## fcc Ag Σ9 (221)[1-10] symmetric tilt GB, strained perpendicular to the boundary plane at 0 K, in-plane lattice constants frozen, 80-site cell, smallest lateral dimension 5.8 Å, interboundary distance 14 Å, ENCUT 450 eV, strain from the clean-bicrystal length
r²SCAN results
remark: not fully relaxed
centre-to-nearest-nucleus radius of the biggest void at 24% elongation: 4.0 Å
largest shear offset between neighbouring atoms at 24% strain: 2.5 Å